smirnite (Bi2O2(TeO3)) by r2SCAN+rVV10 → bulk elastic modulus 54 GPa
magnesium aluminum boride (MgAlB6) (space group Cmce, #64) by r2SCAN → bulk elastic modulus 147 GPa
CaMnO3 (calcium manganite) (space group Pnma, #62), (1 2 0) face by r2SCAN+U → surface energy γ 1.57 J m⁻²
ZnGa2O4 (space group P4122) by r2SCAN → maximum directional lattice thermal conductivity at 300 K from the Boltzmann transport equation with r2SCAN 19.44 W m-1 K-1
magnesium niobium nitride (MgNb2N3) (space group P63/mmc, #194) by r2SCAN → shear modulus 176 GPa, Young's modulus of elasticity 430 GPa
Zn2AlO2N (space group Cmc21, #36) by HSE06 → κph(300 K) along a from HSE06 Boltzmann transport calculations 24.18 W m-1 K-1, BTE-calculated LTC along the b axis at 300 K using HSE06 26.83 W m-1 K-1, lattice thermal conductivity along the c axis at 300 K (BTE, HSE06) 26.65 W m-1 K-1, phonon mean free path at which the normalized cumulative κL reaches 0.5 (BTE with HSE06, T = 300 K) 235.3 nm, isotopically pure mean κL at 300 K (HSE06, BTE) 27.16 W m-1 K-1, proportion of heat-carrying phonon scattering due to 4-phonon interactions at 300 K (Peierls-Boltzmann equation, HSE06 hybrid functional) 5.8 %
CuBe2GaTe4 (space group I-4), temperature: 300 by r2SCAN+rVV10 → maximum directional lattice thermal conductivity at 300 K from the Boltzmann transport equation with r2SCAN 19.64 W m-1 K-1, average lattice thermal conductivity κL at 300 K without isotope scattering (Boltzmann transport equation, r2SCAN) 19.95 W m-1 K-1, four-phonon contribution to the total scattering rate of heat-carrying phonons at 300 K (BTE, r2SCAN) 9.4 %, cutoff MFP giving half of the total lattice thermal conductivity at 300 K by the BTE with the r2SCAN meta-GGA 229.9 nm, lattice thermal conductivity κa at 300 K from r2SCAN BTE calculations 19.64 W m-1 K-1, r2SCAN lattice thermal conductivity κL in the b direction at 300 K from the phonon Boltzmann equation 19.64 W m-1 K-1
SrO2 (space group I4/mmm) by PBE0 → electronic dielectric constant 2.97, lowest optical phonon frequency at Γ 95 cm^-1, top of the phonon spectrum at Γ with the LO–TO correction applied 978 cm^-1
copper platinum gold oxide (CuPt2AuO6) (space group Cmmm, #65) by r2SCAN+U (remark: the magnetic order is undecided) → maximum atomic magnetic moment μ_max 0.07 μB, saturation magnetic polarisation Js 0.05 T, abs(P(EF)) 15 %
chalcopyrite BeGeAs2 by Meep, on r2SCAN with the gap of HSE06 → ER of the wire-grid polarizer (WGP) at 365 nm 23.6 dB, wire grid polarizer transmission (365 nm) 66 %
ordered Ge1.5Si0.5Te3 (space group P1, #1) by AMSET without the carriers' screening of phonons (r2SCAN's bands fitted to HSE06's, with spin-orbit coupling) → ratio of POP to total scattering rate for electrons in the pristine crystal at T = 600 K 87 %, AMSET n-type PF_best/PF_worst at 600 K and the optimal doping for the best axis 2.7, n-type PF_max at 600 K (AMSET, best axis) 9.4 μW/(cm K²), σ (AMSET, ne = 10¹⁹ cm⁻³, T = 600 K) 8 S/cm, AMSET-calculated mobility at 600 K for an electron concentration of 10¹⁹ cm⁻³ 5 cm2/V·s
B2 NiGa, wavelength: 633, thickness: 10 by r2SCAN → smallest principal value of ħω_p 7.38 eV, plasma frequency anisotropy ωp,mid/ωp,max along the principal axes 1, R(633 nm) 38 %, plasmonic FOM (−Re ε/Im ε) at 633 nm 0.00, L* value 72, red–green coordinate a* -7